Q: What does r²SCAN give for YFe₄P₁₀Se₂ (P1) (dopants far apart)?
A: The defect–defect interaction energy (negative if attractive) is 0.825 eV.

Q: What does r²SCAN give for the (11-20) surface of Rh2Co5 (R-3m) (5.1 Å film)?
A: The theoretical bandgap energy is 0.00 eV.

Q: What does r²SCAN give for a (112̄0) slab of Zn₃S₂Te (P3m1) (5.9 Å thick film)?
A: The E_vac − E_CBM is 3.46 eV.

Q: What does GGA-PBEsol give for In₃PSb₂ (P3̄m1)?
A: The mean density of states in a window of roughly ±0.4 eV centred on E_F is 0.477 states/eV per atom.